Simulation summary

Compound  Symmetry  System  Theory  Remark  Energy of cleavage [J/m²]
Zr₃S₂Se₄  C2/m, no. 12  atomically thin sheet, thickness of 2 layers  SevenNet-0+D3(BJ) (machine-learned potential)  -  0.44
Mn₂MgCl₆  C2/m, no. 12  atomically thin sheet, thickness of 2 layers  r²SCAN+rVV10  not the ground state  0.21
RhSb₃S₈  R3̄m, no. 166  atomically thin sheet, layer count 1  rev-vdW-DF2  -  0.35
Ca2MnI6  P-31m  sheet, 2 layers  r²SCAN+rVV10  -  0.18
Mo₂S₃Te  C2/m, no. 12  atomically thin sheet, layer count 1  HSE06+D3  -  0.34
HBiSe2O6  Cc  sheet, 1 layer  rVV10  -  0.39
Bi₂OS₂  C2/m, no. 12  atomically thin sheet, layer count 1  HSE06+D3  -  0.32
Tl₂SrO₂  R3̄m, no. 166  atomically thin sheet, thickness of 2 layers  vdW-DF-cx  -  0.38
SnHf₂Se₆  P3̄1m, no. 162  atomically thin sheet, thickness of 3 layers  r²SCAN+D3(BJ)  -  0.33
SnPdSe₄  P2/m, no. 10  atomically thin sheet, layer count 1  rVV10  -  0.53
CrNbS₅  P2₁/m, no. 11  atomically thin sheet, thickness of 2 layers  r²SCAN+rVV10  -  0.45
PtHfS₃Se  Pm, no. 6  atomically thin sheet, thickness of 2 layers  DFT (LDA)  -  0.29